Simulation summary

bare, unpassivated NiSi(010) (space group No. 62, Pnma setting, b shortest), C atom (bonded to H and 2 C, and to Si of the surface) of intact adsorbed CoCp2, coverage = 0.89/nm2 by r2SCAN+rVV10 (remark: the thin slab distorts; the surface is metastable, as it has a lower form; partly dissociated, with a bond stretched by over 18%; a bond of the surface opens) => C-H bond distance 1.09 Å, length of the shortest carbon–carbon bond 1.46 Å, C-C bond length (max) 1.50 Å, bond length between adsorbate C and surface Si 1.99 Å, vertical position with respect to the top non-H surface atom prior to adsorption 1.9 Å
bare 2×2 adatom–rest-atom reconstructed (111) face of Si, C atom (bonded to 3 H and O) of intact adsorbed MeOH, coverage = 0.65/nm2 by r2SCAN+rVV10 (remark: the real surface's full reconstruction is left out) => C-H bond distance 1.09 Å, C-O bond distance 1.46 Å, vertical position with respect to the top non-H surface atom prior to adsorption 2.5 Å
clean Ir(111) surface, C atom (bonded to H, 2 C and Co; C-C 1.50 to 1.51 Å, C-Co 2.02 Å) of intact adsorbed CoCp2, coverage = 0.98/nm2 by r2SCAN+rVV10 (remark: partly dissociated, with a bond stretched by over 18%; may be in another magnetic state) => C-H bond distance 1.10 Å, vertical position with respect to the top non-H surface atom prior to adsorption 2.6 Å
pristine AlN (10-10) facet, C atom (bonded to 2 H, C and Al; one of 2 alike) of intact adsorbed AlEt3, coverage = 1.08/nm2 by r2SCAN+rVV10 (remark: partly dissociated, with a bond stretched by over 18%; at best metastable, as a reacted form is lower) => C-H bond distance 1.10 Å, C-C bond distance 1.54 Å, C-Al bond distance 1.99 Å, vertical position with respect to the top non-H surface atom prior to adsorption 2.8 Å
Si0.5Ge0.5(100), with OH on each dimer's Si and H on its Ge, on alternate sides of the row, C atom (in CH3; bonded to 3 H, and to Si of the surface) of reacted AlMe3 (split into C2H7AlO (with OH from the slab, with no bond to the surface) and CH3 (on Si)), coverage 0.82 per nm² by r2SCAN+rVV10 (remark: one random arrangement of the alloy; other products may be lower) => C-H bond distance 1.09 Å, bond length between adsorbate C and surface Si 1.89 Å, vertical position with respect to the top non-H surface atom prior to adsorption 0.2 Å
hydroxylated α-Al2O3(0001) (15.3 bridging OH/nm²), C atom (in a molecule with no bond to the surface; bonded to 3 H and Pt; one of 3 alike) of intact adsorbed Pt(MeCp)Me3, coverage = 0.73/nm2 by r2SCAN+rVV10 => C-H bond distance 1.09 Å, C-Pt bond distance 2.06 Å, vertical position with respect to the top non-H surface atom prior to adsorption 5.6 Å
(101) face of alpha-cristobalite SiO2 with 2.4 O-bound trimethylsilyl groups and 2.4 OH groups per square nanometre, C atom (in a molecule with no bond to the surface; bonded to H, O and C) of intact adsorbed butanal, coverage = 0.61/nm2 by r2SCAN+rVV10 (remark: one of several forms of this termination; at best metastable, as a reacted form is lower) => C-H bond distance 1.10 Å, C-O bond distance 1.22 Å, C-C bond distance 1.49 Å, vertical position with respect to the top non-H surface atom prior to adsorption -1.3 Å
pristine GaAs (110) facet, C atom (bonded to H, 2 C and Mg; one of 7 alike) of intact adsorbed MgCp2, coverage = 0.74/nm2 by r2SCAN+rVV10 (remark: partly dissociated, with a bond stretched by over 18%) => C-H bond distance 1.08 Å, length of the shortest carbon–carbon bond 1.41 Å, C-C bond length (max) 1.42 Å, C-Mg bond distance 2.35 Å, vertical position with respect to the top non-H surface atom prior to adsorption 2.3 Å
(001)-oriented anatase TiO2 after surface hydroxylation (4.7 × 10¹⁴ terminal OH groups/cm²), C atom (in C12H30N3Ti; bonded to 3 H and C; one of 6 alike) of the adsorbed product of the step O-H* + Ti(NEt2)4 → O-Ti(NEt2)3* + HNEt2, coverage = 0.78/nm2 by r2SCAN+rVV10 (remark: the real surface's full reconstruction is left out; the product may have lower forms) => C-H bond distance 1.09 Å, C-C bond distance 1.52 Å, vertical position with respect to the top non-H surface atom prior to adsorption 2.8 Å
(010) β-Ga2O3 hydroxylated to 5.8 bridging and 5.8 terminal OH/nm², C atom (in CH4GaO; bonded to 3 H and Ga) of the adsorbed product of the step O-GaMe2* + H2O → O-GaMe(OH)* + CH4 (earlier: GaMe3 binds at O-H and loses Me as CH4), coverage = 0.73/nm2 by r2SCAN+rVV10 (remark: the product may have lower forms) => C-H bond distance 1.09 Å, C-Ga bond distance 1.93 Å, vertical position with respect to the top non-H surface atom prior to adsorption 1.6 Å